First-principles data

Q: What does GGA-PBEsol give for TaMoO4 (I41md)?
A: The formation energy from the elements is -2.4 eV/atom.

Q: What does LDA+U give for a (100) slab of MgCdZnS₃ (Imm2) (7.9 Å film) (remark: doubtful: it includes the strain energy of another functional's geometry)?
A: The γ_surf is 0.6 J/m2.

Q: What does HSE give for an aluminum substitutional on silicon (AlSi) (next to 10 Ni) in CoNi₇Si₂Ge₂ (Pm) (1 in 4)?
A: The D(E) averaged from about 0.4 eV below to about 0.4 eV above EF is 0.249 states/eV per atom.

Task: estimate the r²SCAN result for BaVNiAs₂ (I-4m2).
Answer: cell parameter a 4.014 Å and length of lattice vector c 13.18 Å

Q: What does GGA-PBEsol give for the (110) surface of Hf2FeCu (Fm-3m) (6.7 Å film)?
A: The computed energy band gap is 0.0 eV.

Task: estimate the r²SCAN result for La10Co2InSn (I4/mmm).
Answer: computed energy band gap 0.0 eV

Task: estimate the AM05 result for a substitutional cobalt dopant (CoSn) in α-tin (Fd-3m) (1 in 32).
Answer: maximum local spin moment 1.193 μB

Q: What does HSE give for a K-on-Rb substitution (site 2 of 2) in orthorhombic Rb2PdF2Cl2 (Pmm2, orthorhombic) (1 out of 8) (remark: doubtful)?
A: The computed width of the largest electronic gap close to EF is 3.470 eV.

Q: What does HSE06+D3(BJ) give for a phosphorus substitutional on sulfur (PS) (site 1 of 3) in TiPt₄S₃Se₇ (P3m1) (1 in 9)?
A: The D(E) averaged from about 0.4 eV below to about 0.4 eV above EF is 0.131 states/eV per atom.

Q: What does SG4 give for ZrNi₂Al₅ (I4/mmm)?
A: The computed energy band gap is 0.0 eV.

Task: estimate the GGA-PBEsol result for a strontium substitutional on lanthanum (SrLa) in lanthanum indate (P6₃/mmc) (1 in 6).
Answer: net spin magnetic moment per cell 0.992 μB and maximum local spin moment 0.078 μB

Task: estimate the mBEEF result for a (100) slab of TlFeS₂ (C2/m) (15.1 Å film) (remark: not the ground state; doubtful: it includes the strain energy of another functional's geometry).
Answer: γ_surf 0.1 J/m2

Q: What does HSE give for a (010) slab of Cs₄PtO₄ (C2/m) (6.6 Å film)?
A: The computed energy band gap is 1.2 eV.

Task: estimate the vdW-DF3-opt2 result for BaPtZnIn (R3m).
Answer: D(E) averaged from about 0.2 eV below to about 0.2 eV above EF 0.508 states/eV per atom and mean carrier speed at the Fermi energy 4.691 10⁵ m/s

Task: estimate the OFR2 result for GeSi₄ (I4₁/a).
Answer: computed width of the largest electronic gap close to EF 0.679 eV and computed occupied-unoccupied gap 0.679 eV
Experiment gives Si0.8Ge0.2 (alloy, amorphous) an optical gap of 1.62 eV (film, hydrogenated (a-Si1-xGex:H), glow discharge).

Q: What does MS0 give for a sheet of HfNbSnS6 (P312) (1 layer)?
A: The D(E) averaged from about 0.2 eV below to about 0.2 eV above EF is 0.229 states/eV per atom.

Q: What does HSE give for N substituting for As (site 2 of 5) in In2Ga2BAs5 (Cm) (1 in 15)?
A: The energy of substitution is 1.2 eV.

Task: estimate the GGA-PBEsol result for In₂Ga₃As₃Sb₂ (Cm).
Answer: formation energy from the elements -0.2 eV/atom

Q: What does r²SCAN give for the neutral ruthenium vacancy (VRu) (next to 3 Ga and 5 Ti) in Ti₂Ru₃Ga (P-3m1) (36-atom cell)?
A: The D(E) averaged from about 0.4 eV below to about 0.4 eV above EF is 0.555 states/eV per atom.

Task: estimate the r²SCAN result for Sr₂AuAl (R3m) (remark: doubtful).
Answer: mean carrier speed at the Fermi energy 3.666 10⁵ m/s

Q: What does r²SCAN give for Cd3HgS4 (Pm-3m)?
A: The D(E) averaged from about 0.4 eV below to about 0.4 eV above EF is 0.126 states/eV per atom.

Task: estimate the HSE result for the neutral nitrogen vacancy (VN) (site 5 of 5) in Sc₇InN₈ (Pmmm) (32-atom cell).
Answer: computed width of the largest electronic gap close to EF 0.575 eV and computed occupied-unoccupied gap 0.000 eV

Task: estimate the r²SCAN result for a (110) slab of Co₂CuAl₃ (P4/mmm) (4.0 Å film).
Answer: γ_surf 1.9 J/m2

Task: estimate the N12-SX result for the (100) surface of GaAl2PSb2 (Imm2) (6.3 Å film).
Answer: computed energy band gap 0.7 eV